First-principles data

transition-state theory on r²SCAN+rVV10 (no better than guessing on published processes) predicts that the initial uptake of bis(ethylcyclopentadienyl)ruthenium after the inhibitor butylamine (100 Pa; a layer with a one-molecule gap in each cell wherever it stays) on bare Ru(0001) versus amorphous Si3N4 with 4.3 NH2 and 4.3 NH per nm² (precursor at 10 Pa) (remark: this method missed its lab check on sticking probabilities; first steps on ideal surfaces, not a film's selectivity; one patch of a glass that a learned potential made; the slab has a lower form; this approach missed its lab check on selectivity; uptake on Ru(0001) may be too high; uptake on Si3N4 is rough) has a lg of the substrate-to-substrate uptake rate ratio, Ru(0001) divided by Si3N4, T = 150 °C of 24.2, a lg of the substrate-to-substrate uptake rate ratio, Ru(0001) divided by Si3N4, T = 250 °C of 21.1 and a lg of the substrate-to-substrate uptake rate ratio, Ru(0001) divided by Si3N4, T = 350 °C of 18.1.